Relaxed structures from a DFT study of Ga on Si's site next to interstitial O in SiC (P63mc); 4H polytype, on the Si site with 4 C at 1.88 to 1.89 Å and the C site with 4 Si at 1.88 to 1.90 Å

They can include metastable forms, forms that only their symmetry keeps from distorting, and reference structures, such as a clean host or a free molecule. Many lattices were held, and may come from another functional. Learned potentials proposed many of the starting structures, and made any amorphous part.

A supercell with the defect (80 C, 1 Ga, 1 O and 79 Si atoms, charge +1), relaxed in r2SCAN:
161
Lattice="-6.1558 10.6622 0 7.6948 -2.6655 -10.0772 -12.3116 -5.3311 0" pbc="T T T"
Si -4.614 -2.691 -10.068
Si -1.516 -2.678 -10.066
Si 0.013 -0.001 -10.069
Si 4.583 2.633 -10.074
Si 1.541 2.665 -10.073
Si 3.064 5.325 -10.075
Ga -4.614 2.984 -10.016
Si -6.317 -0.135 -9.932
Si -2.916 -0.12 -9.922
C -6.156 -5.326 -8.198
C -3.072 -5.333 -8.196
C -7.71 -2.669 -8.191
C -4.611 -2.666 -8.19
C -1.529 -2.674 -8.179
C 1.538 -2.67 -8.192
C 4.616 -2.666 -8.196
C -9.242 -0.004 -8.187
C 0.004 -0.005 -8.179
C 3.074 -0.003 -8.195
C -10.773 2.664 -8.196
C -7.69 2.659 -8.194
C -1.541 2.661 -8.186
C 1.537 2.663 -8.186
C -6.151 5.32 -8.196
C -3.078 5.323 -8.198
C -0.003 5.328 -8.194
C -6.192 -0.037 -8.094
C -3.038 -0.036 -8.085
C -4.614 2.614 -8.086
Si -4.614 -6.218 -7.578
Si -3.072 -3.562 -7.554
Si 0.009 -3.567 -7.554
Si -6.161 -3.544 -7.578
Si 1.543 -0.895 -7.557
Si 4.613 -0.888 -7.576
Si -9.234 1.776 -7.568
Si 0.001 1.775 -7.551
Si 3.069 1.768 -7.556
Si -7.692 4.437 -7.561
Si -1.54 4.44 -7.559
Si 1.529 4.44 -7.557
Si -3.081 7.103 -7.57
Si -0.002 7.105 -7.574
Si -7.737 -0.91 -7.511
Si -4.616 -0.909 -7.514
Si -1.5 -0.916 -7.499
Si -6.175 1.764 -7.524
Si -3.057 1.765 -7.52
Si -4.614 4.441 -7.538
C -7.696 -6.212 -5.687
C -9.237 -3.555 -5.663
C -3.077 -3.55 -5.662
C -6.158 -3.512 -5.703
C -10.778 -0.887 -5.661
C 1.539 -0.891 -5.664
C -12.313 1.776 -5.68
C -9.229 1.778 -5.675
C 0 1.776 -5.657
C -7.693 4.441 -5.667
C -4.616 4.442 -5.652
C -1.54 4.443 -5.662
C -10.772 4.453 -5.688
C -6.154 7.103 -5.66
C -3.087 7.103 -5.677
C -7.714 -0.885 -5.639
C -4.616 -0.879 -5.641
C -1.524 -0.898 -5.626
C -6.165 1.775 -5.639
C -3.068 1.775 -5.636
Si -6.157 -5.277 -5.125
Si -10.763 2.666 -5.091
Si -1.552 7.993 -5.091
Si -7.703 -2.657 -5.043
Si -4.615 -2.654 -5.043
Si -1.533 -2.674 -5.025
Si -9.246 0.007 -5.033
Si -6.164 0.002 -5.024
Si -3.068 0.001 -5.021
Si 0.01 0.001 -5.025
Si 3.075 -0.002 -5.048
Si -7.699 2.67 -5.031
Si -4.616 2.662 -5.03
Si -1.533 2.668 -5.028
Si 1.538 2.666 -5.037
Si -9.23 5.332 -5.05
Si -6.157 5.329 -5.035
Si -3.076 5.331 -5.039
Si -0.003 5.333 -5.044
Si -4.618 7.996 -5.04
C -12.312 5.424 -3.269
C -9.238 -5.332 -3.161
C -7.7 -2.64 -3.166
C -4.612 -2.641 -3.166
C -13.85 2.672 -3.187
C -10.778 2.678 -3.188
C -9.229 5.332 -3.161
C -3.075 5.339 -3.15
C -10.772 -2.661 -3.149
C -12.312 0.007 -3.147
C -9.244 0.02 -3.147
C -6.16 0.009 -3.142
C -3.074 0.009 -3.142
C 0.003 0.003 -3.143
C -7.706 2.674 -3.142
C -4.619 2.67 -3.145
C -1.536 2.672 -3.144
C -6.154 5.331 -3.149
C -7.691 7.994 -3.142
C -4.609 7.998 -3.149
Si -12.315 3.642 -2.872
Si -7.715 -4.409 -2.554
Si -10.75 6.253 -2.553
Si -10.772 -4.44 -2.517
Si -12.31 -1.776 -2.518
Si -9.238 -1.761 -2.526
Si -6.155 -1.768 -2.525
Si -3.07 -1.766 -2.521
Si -13.847 0.891 -2.529
Si -10.781 0.901 -2.529
Si -7.697 0.897 -2.516
Si -4.616 0.893 -2.516
Si -1.535 0.894 -2.516
Si -15.382 3.559 -2.525
Si -9.244 3.564 -2.522
Si -6.158 3.557 -2.517
Si -3.078 3.556 -2.521
Si -7.69 6.219 -2.515
Si -4.617 6.221 -2.521
Si -6.151 8.886 -2.518
O -12.305 4.012 -1.221
C -13.964 6.299 -0.687
C -10.654 6.302 -0.686
C -10.784 -4.449 -0.624
C -12.31 -1.783 -0.625
C -9.25 -1.754 -0.631
C -6.154 -1.774 -0.629
C -13.864 0.837 -0.622
C -10.766 0.858 -0.624
C -7.693 0.893 -0.621
C -4.618 0.889 -0.624
C -1.537 0.897 -0.625
C -15.373 3.544 -0.617
C -3.084 3.542 -0.627
C -9.248 3.551 -0.612
C -6.157 3.556 -0.623
C -7.678 6.214 -0.622
C -4.617 6.217 -0.626
C -9.21 8.917 -0.629
C -6.152 8.886 -0.625
C -12.311 3.113 -0.266
Si -10.772 -2.671 -0.004
Si -7.721 -2.633 -0.016
Si -6.152 0 -0.002
Si -3.071 0.015 -0.005
Si -0.006 0.001 -0.005
Si -4.624 2.659 -0.002
Si -1.539 2.664 -0.005
Si -15.395 5.342 -0.005
Si -9.224 5.346 0
Si -10.737 8.035 -0.017
Si -7.692 7.997 -0.005
